Computed values

Crystal & Symmetry & Case & Method & Result \\
\hline
PbSrTiZrO6 & F-43m & - & SevenNet-l3i5 (machine-learned potential) & lowest optical phonon at the zone centre (negative if imaginary) -136.2 cm⁻¹ \\
RuFeNiSi6 & Imm2 & - & MACE-MPA-0 (machine-learned potential) & lowest optical phonon at the zone centre (negative if imaginary) 95.20 cm⁻¹ \\
MgZnO$_2$ & P3m1 & +1.2% [0001] uniaxial strain & PBE & lowest optical phonon at the zone centre (negative if imaginary) 128.0 cm⁻¹; mean electronic relative permittivity 3.769 \\
InAl$_2$Bi$_3$ & P3m1 & - & PET-OMat-S (machine-learned potential) & lowest optical phonon at the zone centre (negative if imaginary) 21.49 cm⁻¹ \\
ZnTiO3 & Pna21 & - & r2SCAN & lowest optical phonon at the zone centre (negative if imaginary) 90.41 cm⁻¹ \\
InBP$_2$ & P3m1 & - & MACE-MPA-0 (machine-learned potential) & lowest optical phonon at the zone centre (negative if imaginary) 87.03 cm⁻¹ \\
RuSi$_2$ & Fm-3m & - & r2SCAN & lowest optical phonon at the zone centre (negative if imaginary) 257.4 cm⁻¹ \\
Li$_2$AlInI$_6$ & Fm-3m & - & PET-OMat-S (machine-learned potential) & lowest optical phonon at the zone centre (negative if imaginary) -159.9 cm⁻¹ \\
InBN$_2$ & P3m1 & - & MACE-MPA-0 (machine-learned potential) & lowest optical phonon at the zone centre (negative if imaginary) -235.0 cm⁻¹ \\
In$_3$Ag$_5$Se$_4$ & Cm & - & PBEsol & lowest optical phonon at the zone centre (negative if imaginary) -34.11 cm⁻¹ \\
wurtzite GaSb & P63mc & -1.5% uniaxial strain along [0001], other dimensions held & PBE & lowest optical phonon at the zone centre (negative if imaginary) 32.91 cm⁻¹ \\
In2TeSe & R3m & - & PET-OMat-S+D3(BJ) (machine-learned potential) & lowest optical phonon at the zone centre (negative if imaginary) 33.40 cm⁻¹ \\
TaWMoP$_3$ & P3m1 & - & PET-MAD-S 1.6 (machine-learned potential) & lowest optical phonon at the zone centre (negative if imaginary) 109.1 cm⁻¹ \\
Cd$_2$ZnS$_3$ & Imm2 & external pressure of 6 GPa & PBE & lowest optical phonon at the zone centre (negative if imaginary) 41.25 cm⁻¹; mean electronic relative permittivity 6.053; long-wavelength refractive index (mean over directions) 2.460 \\
CdHgSe$_2$ & P-4m2 & +1% biaxial (001) strain at constant perpendicular cell length & Stillinger-Weber (force field) & lowest optical phonon at the zone centre (negative if imaginary) 81.87 cm⁻¹ \\
In$_2$GaAuSb$_4$ & R3m & - & PET-OMat-S (machine-learned potential) & lowest optical phonon at the zone centre (negative if imaginary) 20.97 cm⁻¹ \\